Simulation summary

Sn4SSe7 [C2] | r2SCAN | average bond length from Sn to its 4 closest atoms: 2.531 angstrom
Ti₂SnO₆ [C222, orthorhombic] | PBE | average bond length from Sn to its 4 closest atoms: 1.953 angstrom